First-principles data

1. aqueous [Cr(C6H4O2)(OH)(H2O)3], octahedral, quartet, ligand bound by 2 phenolic O; ligand, in any protonation state: catecholate: B3LYP-D4/C-PCM with no outer waters Cr–O bond length to the phenolic donor 1.927 Å, Cr–O(hydroxo) bond length 1.894 Å, distance from Cr to the nearest coordinated water oxygen 2.101 Å, longest Cr–O(aqua) distance 2.132 Å